Calculated properties

| crystal | space group | system | functional | remark | result |
|---|---|---|---|---|---|
| reaction Cu(P(CH3)3)(Cp)* → Cu(cyclo[CCHCHCHCH])(P(CH3)3)* + H* on Al/Cu-terminated θ-CuAl2(101) | - | - | optB88-vdW//rev-vdW-DF2 | the same calculation in rev-vdW-DF2 missed its lab check | E_a,app (from the gas-phase reactant) -0.62 eV |
| non-crystalline In–Ga–Zn oxide with [In]:[Ga]:[Zn] = 1:4:1 | - | O atom (bonded to 3 Ga and 1 Zn at 1.88 to 2.49 Å), quenched, defect-free, sample ID 3 | LAK on r²SCAN geometries | such values missed their lab check; a learned potential made the glass | ¹⁷O NMR quadrupolar coupling parameter C_Q 5.44 MHz |
| loss of one H atom from adsorbed CH3CH2I to the Rh(111) surface, leaving CH2CH2I* and H*, at an iodine precoverage of 5.0 atoms per nm² | - | periodic surface cell of 1.01 square nanometres | harmonic transition-state theory on optB88-vdW//rev-vdW-DF2 | the same calculation in rev-vdW-DF2 missed its lab check on clean surfaces' barriers | log10(k_f/s⁻¹) at 200 °C 0.7; log10(k_f/s⁻¹) at 300 °C 2.7; log10(k_f/s⁻¹) at 400 °C 4.1; log10 of the reactive sticking probability at 300 °C, assuming no blocking by the layer -8.9 |
| wurtzite ZnO | P63mc | Tc on Zn's site, in its lowest form at each charge | DD-r²SCAN | the spin is unsure; not checked against measurements | trap level E_t − E_v (+2/+3) 1.62 eV; rate of change with pressure of E_T − E_V for the (+3/+2) level -38 meV/GPa; pressure coefficient of the depth of the (+3/+2) charge transition level below the conduction band edge 53 meV/GPa |
| (001)-oriented polar orthorhombic ZrO2 (space group Pca2_1) between short-circuited (111)-oriented silver electrodes | - | 8 cation monolayers, single-domain state, abrupt contacts to face-centred cubic Ag strained onto the film, P defined relative to centrosymmetric cubic fluorite | PBEsol on r²SCAN+rVV10 geometries | the same calculation in r2SCAN+rVV10 missed its lab check; the electrode is strained by up to 5.3%; includes any change in the interface's bonding | n-type Schottky barrier for P away from the electrode relative to P toward it 0.05 eV |
| Cu substituting for Sc at the coincidence interface of Al3Sc(111) with Ru(0001) | - | one solute atom per 0.87 nm², matched at 3:13 surface cells, rotated by 16.1°, Ru strained by 2.7% and 2.7% | r2SCAN meta-GGA | not checked against measurements; an idealized interface, with no sites tried inside the Ru | energy change on moving the solute from a substitutional site in bulk Al3Sc to the most stable segregation site -1.50 eV |
| NiCl/NiSi2(111) (Si termination, N(CH3)2 precoverage 3.5 nm⁻²) | - | periodic surface cell of 1.15 square nanometres | r²SCAN+rVV10//rev-vdW-DF2 | the same calculation in rev-vdW-DF2 missed its lab check on clean surfaces | energy of formation from Ni(s), HCl(g) and H2(g) -1.31 eV; adsorption energy difference from the bare surface (positive if weaker) 0.10 eV |
| W(110) surface reaction step WF6(s) + SiH3(s) → WF5(s) + SiH3F(s), with (s) denoting an adsorbed surface species | - | - | rev-vdW-DF2 | DFT didn't follow the whole path | W–F distance in the transition state, breaking bond 1.97 Å; forming F-Si bond distance at the TS 3.76 Å; magnitude of the imaginary vibrational wavenumber at the saddle point, slab kept rigid 47 cm⁻¹; transition-state net Bader charge of the adsorbate -1.55 e; zero-point energy correction to the forward activation energy -0.01 eV |
| indium zinc oxide (amorphous, 1 In per 5 Zn) | - | O atom (bonded to 4 Zn at 1.86 to 2.03 Å), quenched, defect-free, sample ID 4 | r²SCAN with semicore states | such values missed their lab check; a learned potential made the glass | ¹⁷O NMR quadrupolar coupling parameter C_Q -2.71 MHz |
| polar orthorhombic (Pca21) Hf0.5Zr0.5O2 with Al on 6.25% of the cation sites, Ti on 3.12% of the cation sites and compensating vacancies on 1.56% of the O sites | - | stress-free, one quasi-random Zr15Hf14Al2TiO63 cell, uniform polarization reversal with oxygen crossing the cation planes, through Pbcm | r2SCAN meta-GGA | not checked against measurements | polarisation switching barrier 153.7 meV per formula unit; energy of the polarization-reversed state with respect to the starting state, for a fixed dopant arrangement 10.1 meV per formula unit; ferroelectric polarization P_s along c, half of the total reversal 2P_s 76.8 μC cm⁻² |
| the gas-phase ligand exchange Ta(CH3)3Cl2 + AlCl3 → Ta(CH3)2Cl3 + Al(CH3)Cl2 | - | - | ωB97M-V//ωB97X-D3(BJ) | not checked against measurements | Δ_rH(298 K) -15.9 kJ mol⁻¹; Gibbs free energy change for the reaction at 100 °C and 1 bar -22.4 kJ mol⁻¹; Gibbs free energy change for the reaction at 200 °C and 1 bar -24.2 kJ mol⁻¹; Gibbs free energy change for the reaction at 300 °C and 1 bar -26.0 kJ mol⁻¹; Gibbs free energy change for the reaction at 400 °C and 1 bar -27.9 kJ mol⁻¹ |
| the aqueous oxidation of the Si-Si bond of SiH3-SiH3 (a cluster model of silicon) by HO2⁻ | - | no further explicit waters, etchant at 1 mol/L, an alternative to the lowest path found, multistep oxidation | ωB97M-V/C-PCM//B3LYP-D4 | this method missed its lab check; with so few waters the barrier may be far off | activation free energy at 25 °C (largest rise from the reactants or any earlier minimum) 32.1 kJ mol⁻¹ |
| CH3N(CH)CH3(ads) on RuAl(110) with Al/Ru termination | - | - | RPBE//rev-vdW-DF2 | the same calculation in rev-vdW-DF2 missed its lab check | ΔE_f (vs. CH4(g), NH3(g), H2(g)) 3.77 eV |
| gas-phase ion-pair formation e⁻ + HfMe(NMe2) → HfMe⁻ + NMe2⁺ (rearranged) + e⁻ | - | - | r²SCAN-D4//ωB97X-D3(BJ) | not checked against measurements; the spin-orbit correction may lower a closed shell slightly too much | thermodynamic threshold energy at 0 K 9.60 eV |
| the gas-phase dissociation Y(NHMe)3 → Y(NHMe)2 + NHMe | - | - | PBE0-D3(BJ)//ωB97X-D3(BJ) | not checked against measurements | dissociation energy at 0 K 3.63 eV |
| (101) surface of α-cristobalite SiO2 with 4.9 Q³ silanols/nm² | - | band of the symmetric Si-C stretch of CH3 bonded to Si (mixed with the symmetric Si-O stretch of O bonded to two Si; one mode per cell) at the reacting site before the step O-SiMe3* + MoO2Cl2 → O-MoO2Cl* + SiMe3Cl (earlier: SiMe3(NMe2) binds at O-H and loses NMe2 as HNMe2), slab model with a cell area of 1.6 nm² | r²SCAN+rVV10 | not checked against measurements; less sure, as it couples to atoms that were held | out-of-plane IR intensity per cell 5.8 km/mol |